DFT results

| Crystal | Symmetry | Functional | Energy relative to the R3c phase [meV per atom] |
|---|---|---|---|
| LiNbO3 | Pnma | SevenNet-l3i5 (machine-learned potential) | 79.26 |
| LiTaO3 | Cmcm | AM05 | 176.0 |